orthorhombic BaCaMnTe₃ (Cmcm) / r²SCAN+rVV10 / principal EFG component V_zz at the Ba site: -3.58 ×10²¹ V/m² / asymmetry parameter of the electric field gradient at Ba: 0.12 / Ba NQCC (absolute value): 20.5 MHz / frequency of the uppermost Ba NQR line: 10.3 MHz / principal EFG component V_zz at the Ca site: 0.163 ×10²¹ V/m² / asymmetry parameter of the electric field gradient at Ca: 0.50
Ti5CrRu6 (Immm) / r2SCAN meta-GGA / bare plasma frequency ω_pl: 3.29 eV / rms electron group velocity at E_F: 3.92 ×10⁵ m/s / bulk resistivity × electron mean free path: 22.8 ×10⁻¹⁶ Ω m² / smallest principal plasma frequency: 3.02 eV / maximum plasma frequency: 3.44 eV / figure of merit ρλ along the optimal transport axis: 20.3 ×10⁻¹⁶ Ω m²
monoclinic B₂S₃ (Cc) / r2SCAN meta-GGA / boron 2p occupation number per atom: 2.3 / sulfur 3p occupation number per atom: 4.2 / band center ε_3p − E_VBM of occupied S states: -4.38 eV
tetragonal Cu₂NbO₈SmSr₂ (I4/mcm) / r2SCAN meta-GGA / effective mass of electrons: 1.10 m0
monoclinic Al₂FeI₈ (C2/m) / r²SCAN+U+rVV10 / Fe-projected spin moment magnitude from a calculation with spin-orbit coupling: 3.65 μ_B
tetragonal Cl₄NaTl (I4₁/a) / r²SCAN+rVV10 / principal EFG component V_zz at the Na site: 0.26 ×10²¹ V/m² / asymmetry parameter of the electric field gradient at Na: 0.00 / Na NQCC (absolute value): 0.651 MHz / frequency of the uppermost Na NQR line: 0.325 MHz / principal EFG component V_zz at the Tl site: 12.8 ×10²¹ V/m² / asymmetry parameter of the electric field gradient at Tl: 0.00
monoclinic ordered AgSe₀.₅S₀.₅ (Cm) / HSE06 hybrid DFT / computed band gap E_g: 0.00 eV
hexagonal CaHgSn (P6₃mc) / r2SCAN meta-GGA / second-order elastic constant C11: 96.6 GPa / second-order elastic constant C12: 47.9 GPa / second-order elastic constant C13: 23.6 GPa / second-order elastic constant C33: 74.8 GPa / second-order elastic constant C44: 36.8 GPa
MgMnTe2 (R3m) / HSE06 hybrid DFT / computed smallest valence-to-conduction band separation at the same k-point: 3.21 eV / computed fundamental gap including spin–orbit effects: 2.89 eV
tetragonal Al₄Ba₂Ga₃Mg (P4̄m2) / r2SCAN meta-GGA / absorption cross section per unit volume of a small sphere in water from 400 to 700 nm: 11 μm²/μm³ / absorption cross section per unit volume of a small sphere in water from 700 to 1350 nm: 4.8 μm²/μm³
Pd8Al2S (C2/m) / r2SCAN meta-GGA / palladium 4d density of states at the Fermi energy per eV per palladium atom: 0.29 / aluminum 3p density of states at the Fermi energy per eV per aluminum atom: 0.33 / sulfur 3p density of states at the Fermi energy per eV per sulfur atom: 0.51
Ag3CoF6 (Immm) / r²SCAN+U / average volume per atom: 14.0 Å³ per atom